{"formula": "the reaction cyclo[C(C(C)(CH3))CHCHC(CH2)CHCH]* → cyclo[C(C(C)(CH2))CHCHC(CH2)CHCH]* + H* on Ru(0001)", "xc": "optB88-vdW//rev-vdW-DF2", "remark": "the same calculation in rev-vdW-DF2 missed its lab check", "activation barrier relative to the adsorbed reactant [eV]": 0.85}
{"formula": "trimethylsilylated α-cristobalite SiO2(101) with 2.4 OSiMe3 and 2.4 OH per nm²", "case": "etch step (*O)Si(CH3)3 + SF4(g) → (*O)SiF(CH3)2 + CH3(SF3)(g) (SF4 replacing CH3), 1.63 nm² cell", "xc": "r²SCAN+rVV10", "Bader charge on the reacting Si atom in the transition state [e]": 3.04, "Bader charge on the reacting C atom in the transition state [e]": -0.54, "Bader charge on the reacting S atom in the transition state [e]": 2.35, "Bader charge on the reacting F atom in the transition state [e]": -0.79}